First-principles data

At the r2SCAN meta-GGA level, MgPd$_4$Cu [Cmmm, orthorhombic] shows a formation energy of -0.34 eV per atom.
At the HSEsol level, ScZn8Si7Sb16 [I-4] shows a volume of 27.3 Å³ per atom.
At the r2SCAN+rVV10 level, AgPbCuTe$_3$ [P2$_1$/m, monoclinic] shows a density of 7.70 g/cm³, an energy above competing phases of 84 meV/atom, a cohesive energy of 3.11 eV/atom and a states at Fermi level of 0.19 per eV per atom.
At the the study of adsorption in BEEF-vdW (on RPBE's structures) level, CuAu$_6$In$_2$ (301) [P4$_2$/mnm, tetragonal] shows a spread of the adsorption energy of OH over BEEF-vdW's ensemble of 0.25 eV.
At the DFT (PBEsol) level, CaGa2 [P63/mmc] shows a volume of 20.4 Å³ per atom.
At the r2SCAN meta-GGA level, Zr$_2$CoCuGe$_2$ [P2$_1$/m, monoclinic] shows a density of 7.85 g/cm³, an energy above competing phases of 2 meV/atom, a cohesive energy of 5.29 eV/atom and a states at Fermi level of 0.38 per eV per atom.
At the r2SCAN+rVV10 level, Au2O(SeO3)2 [Pba2] shows a formation energy of -0.51 eV per atom.
According to r2SCAN meta-GGA, AuZn$_5$ [P$\bar{6}$2m, hexagonal] has a shear modulus of 55 GPa and a Young's modulus of 142 GPa.
At the HSEsol level, Ag$_8$Ga$_7$BTe$_8$S$_8$ [P1, triclinic] shows a calculated band gap with spin-orbit coupling of 1.60 eV, a density of 5.66 g/cm³ and an energy above competing phases of 59 meV/atom.
At the r2SCAN+rVV10 level, Pb3GeO5 [P21] shows a shear modulus of 27 GPa and a Young's modulus of 66 GPa.
At the r2SCAN meta-GGA level, Ba$_3$SnO$_4$ [P2$_1$/c, monoclinic] shows a bulk modulus of 51 GPa.
According to HSE06+D3, BaGa$_2$GeS$_6$ [P1, triclinic] has a volume of 22.3 Å³ per atom.
At the r2SCAN meta-GGA level, NiZnAl$_4$ [I4$_1$/amd, tetragonal] shows a magnetic moment of 0.00 μB per atom.
According to r2SCANh, Ti$_4$SiN$_2$ [Cmcm, orthorhombic] has a calculated band gap of 0.00 eV.
According to r2SCAN+rVV10, Nd$_4$GeSe$_3$ [I4/mmm, tetragonal] has a formation energy of -1.95 eV per atom.
At the r2SCAN meta-GGA level, δ-AuSn shows an adsorption energy of H by r2SCAN of 0.25 eV, an adsorption energy of S by r2SCAN of -0.31 eV and an adsorption energy of H less that of S by r2SCAN of 0.56 eV.
At the r2SCAN+rVV10 level, SrCu$_3$As$_2$ [P$\bar{3}$m1, trigonal] shows a mean surface energy of the equilibrium shape of 0.80 J/m², a share of the equilibrium shape on its main form of face of 37 %, a flatness of the equilibrium shape of 1.158, an elongation of the equilibrium shape of 1, a sphericity of the equilibrium shape of 0.91 and a formation energy of a 5 nm particle of -0.331 eV per atom.
According to r2SCAN+rVV10, BiInTe [Pnma] has an elongation of the equilibrium shape of 1.06, a flatness of the equilibrium shape of 1.359, a share of the equilibrium shape on its main form of face of 46 %, a mean surface energy of the equilibrium shape of 0.48 J/m², a formation energy of a 5 nm particle of -0.167 eV per atom and a sphericity of the equilibrium shape of 0.91.
At the r2SCAN+rVV10 level, Ni$_8$Zn [I4/mmm, tetragonal] shows a volume of 10.6 Å³ per atom.
According to r2SCAN meta-GGA, MgTi$_3$N$_4$ [Cmmm, orthorhombic] has a formation energy of -1.78 eV per atom.
At the DFT (PBEsol) level, PrNiSi$_2$ (001) [Cmcm, orthorhombic] (spin polarization neglected) shows a surface energy of 1.53 J/m².
According to r2SCAN+U, MgMnTi$_2$O$_6$ (11$\bar{2}$0) [R3, rhombohedral] (on: cation) (remark: with the H2O split) has an adsorption energy of H2O on a metal or metalloid ion of -1.67 eV and an adsorption energy of CO on a metal or metalloid ion less that of H2O of 1.10 eV.
At the r2SCAN+rVV10 level, Sc$_3$Te$_4$ [R$\bar{3}$m, rhombohedral] shows a shear modulus of 22 GPa and a Young's modulus of 55 GPa.
At the r2SCAN meta-GGA level, Y$_4$Se$_3$S$_2$ [C2/m, monoclinic] shows a formation energy of -2.21 eV per atom.